DFT results

formula	symmetry	case	method	result
BeSnAsP	Cc	Sn on As's site	the study of a defect (r²SCAN, against HSE06's band edges)	formation energy of the defect with the Fermi level at mid-gap, under growth conditions that favour it 1.33 eV
monoclinic Cu2GeS3	Cc, No. 9	interstitial Be	the study of a defect (r²SCAN, against HSE06's band edges)	formation energy of the defect with the Fermi level at mid-gap, under growth conditions that favour it 2.97 eV; formation energy of the interstitial with the Fermi level at midgap, referenced to the pure element 1.13 eV
F2O2Sr2	C2/m, No. 12	K dopant on a Sr site	the study of a defect (r²SCAN+rVV10, against HSE06's band edges, with one trapped carrier's self-interaction removed)	formation energy of the defect with the Fermi level at mid-gap, under growth conditions that favour it -0.49 eV
AsS2Sb2	C2/m, No. 12	interstitial Na	the study of a defect (r²SCAN+rVV10, against HSE06's band edges)	formation energy of the defect with the Fermi level at mid-gap, under growth conditions that favour it 2.05 eV; formation energy of the interstitial with the Fermi level at midgap, referenced to the pure element -0.10 eV
Al2GeTe	I-42d, No. 122	As dopant on a Te site	the study of a defect (r²SCAN, against HSE06's band edges)	formation energy of the defect with the Fermi level at mid-gap, under growth conditions that favour it 0.26 eV
Cu2Se2SiTe2Zn	C2, No. 5	Al dopant on a Si site	the study of a defect (r²SCAN, against HSE06's band edges)	formation energy of the defect with the Fermi level at mid-gap, under growth conditions that favour it 0.09 eV
AsCd2Sb3Sn2	C2, No. 5	interstitial C	the study of a defect (r²SCAN+rVV10, against HSE06's band edges)	formation energy of the defect with the Fermi level at mid-gap, under growth conditions that favour it 4.27 eV; formation energy of the interstitial with the Fermi level at midgap, referenced to the pure element 4.27 eV
Cd3SSe2	Cc, No. 9	interstitial Cl	the study of a defect (r²SCAN+rVV10, against HSE06's band edges)	formation energy of the defect with the Fermi level at mid-gap, under growth conditions that favour it 1.79 eV; formation energy of the interstitial with the Fermi level at midgap, referenced to the pure element 0.37 eV
Ga6O14Sr5	P2_1/c, No. 14	interstitial Au	the study of a defect (r²SCAN, against HSE06's band edges)	formation energy of the defect with the Fermi level at mid-gap, under growth conditions that favour it 2.68 eV; Au_i formation energy (EF at midgap, elemental Au reference) 2.68 eV
Cu2SSiTe3Zn	Cm, No. 8	Ga dopant on a Si site	the study of a defect (r²SCAN, against HSE06's band edges)	formation energy of the defect with the Fermi level at mid-gap, under growth conditions that favour it -0.04 eV; defect formation energy at mid-gap on the lowest-energy site under the most favorable growth conditions -0.04 eV
Ga3InN4	Cm, No. 8	Ag dopant on a Ga site	the study of a defect (r²SCAN, against HSE06's band edges, with one trapped carrier's self-interaction removed)	formation energy of the defect with the Fermi level at mid-gap, under growth conditions that favour it 4.53 eV; defect formation energy at mid-gap on the lowest-energy site under the most favorable growth conditions 4.53 eV
AgGaTe2	I-42d, No. 122	Sb dopant on a Te site	the study of a defect (r²SCAN+rVV10, against HSE06's band edges)	formation energy of the defect with the Fermi level at mid-gap, under growth conditions that favour it 0.60 eV
Bi2Te3	C2/m, No. 12	interstitial Br	the study of a defect (r²SCAN+rVV10, against HSE06's band edges)	formation energy of the defect with the Fermi level at mid-gap, under growth conditions that favour it 1.21 eV; formation energy of the interstitial with the Fermi level at midgap, referenced to the pure element 0.07 eV
ZnH2C4O4	C2/c	Tl on Zn's site	the study of a defect (r²SCAN, against HSE06's band edges)	formation energy of the defect with the Fermi level at mid-gap, under growth conditions that favour it 1.77 eV
chalcopyrite ZnGeP2	I-42d	Sb on P's site	the study of a defect (r²SCAN, against HSE06's band edges)	formation energy of the defect with the Fermi level at mid-gap, under growth conditions that favour it 0.62 eV
O3SnZr	R-3, No. 148	interstitial Cu	the study of a defect (r²SCAN+rVV10, against HSE06's band edges)	formation energy of the defect with the Fermi level at mid-gap, under growth conditions that favour it 1.49 eV; formation energy of the interstitial with the Fermi level at midgap, referenced to the pure element 1.46 eV
Mg4SSe3	R3m, No. 160	N dopant on a Se site	the study of a defect (r²SCAN+rVV10, against HSE06's band edges, with one trapped carrier's self-interaction removed)	formation energy of the defect with the Fermi level at mid-gap, under growth conditions that favour it 1.33 eV
BeGeSb2	I-42d, No. 122	interstitial Br	the study of a defect (r²SCAN+rVV10, against HSE06's band edges)	formation energy of the defect with the Fermi level at mid-gap, under growth conditions that favour it 3.78 eV; formation energy of the interstitial with the Fermi level at midgap, referenced to the pure element 2.07 eV
As2SeTe2	R-3m, No. 166	interstitial Al	the study of a defect (r²SCAN+rVV10, against HSE06's band edges)	formation energy of the defect with the Fermi level at mid-gap, under growth conditions that favour it 1.59 eV; formation energy of the interstitial with the Fermi level at midgap, referenced to the pure element -0.54 eV
Cu2InAlSeS3	P1	Ge on Se's site	the study of a defect (r²SCAN, against HSE06's band edges)	formation energy of the defect with the Fermi level at mid-gap, under growth conditions that favour it 2.04 eV; defect formation energy at mid-gap on the lowest-energy site under the most favorable growth conditions 2.04 eV
Ag3InGa2Se6	I-4	interstitial Zn	the study of a defect (r²SCAN+rVV10, against HSE06's band edges)	formation energy of the defect with the Fermi level at mid-gap, under growth conditions that favour it 1.90 eV; formation energy of the interstitial with the Fermi level at midgap, referenced to the pure element 0.70 eV
AsMg2P3Sn2	C2, No. 5	In dopant on a Sn site	the study of a defect (r²SCAN+rVV10, against HSE06's band edges)	formation energy of the defect with the Fermi level at mid-gap, under growth conditions that favour it 0.54 eV; defect formation energy at mid-gap on the lowest-energy site under the most favorable growth conditions 0.54 eV
O5Sn2Zn	Cmcm, No. 63	Cu dopant on a Zn site	the study of a defect (r²SCAN, against HSE06's band edges)	formation energy of the defect with the Fermi level at mid-gap, under growth conditions that favour it 0.15 eV; defect formation energy at mid-gap on the lowest-energy site under the most favorable growth conditions 0.15 eV
LuO9Ta3	P2_1/m, No. 11	interstitial Be	the study of a defect (r²SCAN, against HSE06's band edges, with one trapped carrier's self-interaction removed)	formation energy of the defect with the Fermi level at mid-gap, under growth conditions that favour it -2.51 eV; formation energy of the interstitial with the Fermi level at midgap, referenced to the pure element -4.18 eV
C2F6	C2/m	interstitial H	the study of a defect (r²SCAN+rVV10, against HSE06's band edges)	formation energy of the defect with the Fermi level at mid-gap, under growth conditions that favour it 2.54 eV
AgCuHgSe4Si	I-4, No. 82	interstitial Co	the study of a defect (r²SCAN, against HSE06's band edges)	formation energy of the defect with the Fermi level at mid-gap, under growth conditions that favour it 1.17 eV; formation energy of the interstitial with the Fermi level at midgap, referenced to the pure element 0.85 eV
Cd2Te3Zn	Cc, No. 9	Cu dopant on a Cd site	the study of a defect (r²SCAN+rVV10, against HSE06's band edges)	formation energy of the defect with the Fermi level at mid-gap, under growth conditions that favour it 0.15 eV; defect formation energy at mid-gap on the lowest-energy site under the most favorable growth conditions 0.15 eV
LTA-type zeolite O2Si	-	N dopant on a Si site	the study of a defect (r²SCAN, against HSE06's band edges)	formation energy of the defect with the Fermi level at mid-gap, under growth conditions that favour it 7.83 eV
Cu2MgS4Si	Pmn2_1, No. 31	interstitial Hg	the study of a defect (r²SCAN, against HSE06's band edges)	formation energy of the defect with the Fermi level at mid-gap, under growth conditions that favour it 3.19 eV; formation energy of the interstitial with the Fermi level at midgap, referenced to the pure element 3.19 eV
Bi12O20Sn	I23, No. 197	Fe dopant on a Sn site	the study of a defect (r²SCAN, against HSE06's band edges)	formation energy of the defect with the Fermi level at mid-gap, under growth conditions that favour it -0.46 eV; defect formation energy at mid-gap on the lowest-energy site under the most favorable growth conditions -0.46 eV
Cu2S2SiTe2Zn	C2, No. 5	Rh dopant on a Si site	the study of a defect (r²SCAN, against HSE06's band edges)	formation energy of the defect with the Fermi level at mid-gap, under growth conditions that favour it 2.40 eV
BiO19Ta7	P-6c2, No. 188	interstitial Li	the study of a defect (r²SCAN, against HSE06's band edges)	formation energy of the defect with the Fermi level at mid-gap, under growth conditions that favour it 0.05 eV; formation energy of the interstitial with the Fermi level at midgap, referenced to the pure element -2.61 eV